Computed values

zinc and zirconium co-doped AlN, hexagonal BN-like polymorph with planarity enforced, 8.33% and 8.33% of cation sites respectively, in-plane lattice fixed to that of wurtzite (0001) at +2% biaxial strain, one Al₄₀Zn₄Zr₄N₄₈ special quasirandom structure | GGA-PBEsol (remark: not checked against measurements) | energy above the wurtzite film 197.1 meV per formula unit
magnesium and zirconium co-doped GaN, hexagonal BN-like polymorph with planarity enforced, 16.7% and 16.7% of cation sites respectively, in-plane lattice fixed to that of wurtzite (0001) at +2% biaxial strain, one Ga₃₂Mg₈Zr₈N₄₈ special quasirandom structure | r²SCAN (remark: not checked against measurements) | energy above the wurtzite film 245.7 meV per formula unit
layered hexagonal (held flat) ZnO with Be on 8.33% of the cation sites, clamped to the wurtzite phase's (0001) plane at 0% biaxial strain, one quasi-random Zn44Be4O48 cell | GGA-PBEsol (remark: not checked against measurements) | energy above the wurtzite film 240.2 meV per formula unit
Cd-substituted ZnO in the layered hexagonal phase, kept flat, with Cd at 25% cation-site occupancy, in-plane lattice fixed to that of wurtzite (0001) at +3% biaxial strain, one Zn₃₆Cd₁₂O₄₈ special quasirandom structure | r²SCAN (remark: not checked against measurements) | energy above the wurtzite film 104.2 meV per formula unit